Formula & Symmetry & System & Method & Calculated min. direct gap [eV] \\
\hline
Cu2GaBTe4 & I-4 & -1% uniaxial strain along [100] & r2SCAN meta-GGA & 1.235 \\